Simulation summary

SiO2 on Si(001) (model 2), Si dangling bond (backed by three Si, a model of the Pb1 centre) near the interface, 1.1 Å into the Si from interface 2, total charge +1, reaction: Si-H → H in one of that atom's back bonds by HISS (remark: one path at one site in one model; the same calculation in HSE06 missed its lab check) → transition-state energy relative to the neutral passivated site and a hole at the Si valence-band maximum 1.82 eV, E_FS relative to neutral passivated site + hole at Si VBM 1.34 eV